Computed values

LDA run on trigonal SnZn5Te6 in P3m1 (remark: doubtful: it includes the strain energy of another functional's geometry) finished: energy of formation = -0.15 eV/atom
SevenNet-l3i5 (machine-learned potential) run on tetragonal PbTaNO2 in P4/mmm finished: energy of formation = -1.55 eV/atom
PBEsol run on tetragonal Zr4CuNi in I422 finished: energy of formation = -0.24 eV/atom
MACE-MPA-0 (machine-learned potential) run on Sc2CrMnCSi2 in Cm, Cm order with 33% unlike pairs finished: energy of formation = -0.62 eV/atom